PET-OMAD-S (machine-learned potential) run on tetragonal CdHg₂Zn₂Te₅ (1 0 0) surface (I4̄m2), 8.9 Å film finished: surface energy σ = 0.23 J/m2
rev-vdW-DF2 run on monoclinic BaCuBSe₃ (1 0 0) surface (C2/m), 5.1 Å film (remark: doubtful: it includes the strain energy of another functional's geometry) finished: surface energy σ = 0.43 J/m2
PET-OMat-S (machine-learned potential) run on rhombohedral Ni₂Se₃ (101̄1) surface (R3̄c), 7.5 Å film finished: surface energy σ = 0.55 J/m2
optB86b-vdW run on tetragonal BeCdO₂ (1 1 0) surface (I4̄2d), 9.8 Å film (remark: doubtful: it includes the strain energy of another functional's geometry) finished: surface energy σ = 1.19 J/m2
LDA run on KBH4 (P42/nmc), (001) surface, 13.0 Å film finished: surface energy σ = 0.18 J/m2
HSE06 run on tetragonal CaPt₂Ga₂ (1 0 0) surface (I4/mmm), 6.1 Å film (remark: doubtful: it includes the strain energy of another functional's geometry) finished: surface energy σ = 1.01 J/m2
BLYP+D3(BJ) run on rhombohedral RbLi₂BiCl₆ (112̄0) surface (R3̄), 6.6 Å film (remark: doubtful: it includes the strain energy of another functional's geometry) finished: surface energy σ = 0.36 J/m2
HSE06 run on tetragonal Ta₄WCr (1 1 0) surface (P4/mmm), 6.7 Å film (remark: doubtful: it includes the strain energy of another functional's geometry) finished: surface energy σ = 2.96 J/m2
HSE06 run on monoclinic BaRu₂O₈ (1 1 0) surface (C2/m), 9.4 Å film (remark: doubtful: it includes the strain energy of another functional's geometry) finished: surface energy σ = 0.00 J/m2
HISS run on monoclinic Sn₅S₆ (1 1 0) surface (C2/m), 11.8 Å film (remark: doubtful: it includes the strain energy of another functional's geometry) finished: surface energy σ = 0.02 J/m2
PET-MAD-S 1.6 (machine-learned potential) run on tetragonal MgZn₂Al₂ (1 0 0) surface (I4/mmm), 9.7 Å film finished: surface energy σ = 1.11 J/m2
PBEsol run on hexagonal YPt₂Ga (112̄0) surface (P6₃/mmc), 10.8 Å film finished: surface energy σ = 1.49 J/m2
r²SCAN run on tetragonal YPt₃As (1 0 0) surface (I4mm), 4.0 Å film finished: surface energy σ = 1.27 J/m2
PET-MAD-S 1.6 (machine-learned potential) run on BaIr2In5 (Immm), (010) surface, 11.8 Å film finished: surface energy σ = 0.86 J/m2
SevenNet-0 (machine-learned potential) run on MgY2GeO6 (R-3), (11-20) surface, 10.8 Å film finished: surface energy σ = 1.01 J/m2
MS-B86bl run on trigonal In₃AlSb₄ (112̄0) surface (P3m1), 6.8 Å film (remark: doubtful: it includes the strain energy of another functional's geometry) finished: surface energy σ = 0.35 J/m2
PET-OMat-S (machine-learned potential) run on cubic HfPtCuIn (1 1 0) surface (F4̄3m), 9.1 Å film finished: surface energy σ = 1.32 J/m2
HSE06 run on monoclinic InGa₂AlO₆ (1 0 0) surface (C2/c), 9.3 Å film finished: surface energy σ = 1.10 J/m2
LDA run on TiCoNiZn (F-43m), (110) surface, 6.1 Å film (remark: doubtful: it includes the strain energy of another functional's geometry) finished: surface energy σ = 2.29 J/m2
LDA run on Mg2Si (Fm-3m), (111) surface, 14.6 Å film (remark: doubtful: it includes the strain energy of another functional's geometry) finished: surface energy σ = 0.69 J/m2
r²SCAN run on trigonal SrAg₂S₂ (0001) surface (P3̄m1), 6.9 Å film finished: surface energy σ = 0.41 J/m2
r²SCAN run on trigonal MgLaAu₂Zn₂ (101̄0) surface (P3̄m1), 15.5 Å film finished: surface energy σ = 1.25 J/m2
PBEsol+D3(BJ) run on Cd4HgSe2Te3 (R3m), (010) surface, 9.0 Å film (remark: doubtful: it includes the strain energy of another functional's geometry) finished: surface energy σ = 0.48 J/m2
HSE06 run on Co3Si (Cmcm), (010) surface, 3.7 Å film (remark: doubtful: it includes the strain energy of another functional's geometry) finished: surface energy σ = 1.22 J/m2